{"compound": "Nb3IrPt2", "space_group": "P4/mmm, No. 123", "method": "r2SCAN-L", "computed band gap [eV]": 0.00}
{"compound": "Y3Co(001) slab", "space_group": "Pnma, No. 62", "system": "film 12.3 angstroms in thickness", "method": "DFT-PBEsol", "DOS near EF (about ±0.2 eV) [states/eV per atom]": 1.349}
{"compound": "Co4Pt3Pd", "space_group": "P4/mmm, No. 123", "method": "DFT-PBEsol", "lattice parameter a [Å]": 2.653, "c lattice constant [Å]": 14.64}
{"compound": "BeCu2SiTe4", "space_group": "I-42m, No. 121", "method": "DFT-PBEsol", "elastic stiffness c33 [GPa]": 89.84, "elastic stiffness c44 [GPa]": 39.82, "Poisson's ratio (Voigt–Reuss–Hill average)": 0.291}
{"compound": "NbTe4", "space_group": "C2/c, No. 15", "system": "Bi substituting for Nb (Bi_Nb), 1/6 substitution", "method": "SevenNet-l3i5 (machine-learned potential)", "energy of substitution [eV]": 1.91}
{"compound": "Cr5BSi3", "space_group": "P63/mcm", "method": "PBEsol+DMFT", "maximum PM-phase persistent d-shell moment [Bohr magnetons]": 0.439, "largest instantaneous d-electron local moment [Bohr magnetons]": 1.912}
{"compound": "Ti2CrCo(110) slab", "space_group": "Fm-3m, No. 225", "system": "film 6.3 angstroms in thickness", "method": "DFT-PBEsol", "average nearest-neighbor distance [Å]": 2.495, "slab thickness between the outermost nuclei [Å]": 4.208, "minimum nearest-neighbour distance [Å]": 2.405}
{"compound": "Al3B4N7", "space_group": "R3m, No. 160", "method": "B3LYP", "computed largest Eg near the Fermi energy [eV]": 5.074, "computed energy separation between the highest filled and lowest empty states [eV]": 5.074}
{"compound": "VTaCSi", "space_group": "P-3m1", "method": "DFT-PBEsol", "DOS near EF (about ±0.4 eV) [states/eV per atom]": 0.456}
{"compound": "Pd5InSe", "space_group": "P4/mmm, No. 123", "system": "Sn substituting for In (Sn_In), 1/4 substitution", "method": "DFT-HSE06", "energy of substitution [eV]": 0.25}
{"compound": "Mn4Pd3Ni", "space_group": "Fmmm", "method": "BEEF-vdW", "net magnetic moment μ [μB per atom]": 2.18}
{"compound": "CaPSe3", "space_group": "P21/c", "system": "(110) surface, 9.0 Å film", "method": "DFT-r2SCAN", "computed band gap [eV]": 0.75}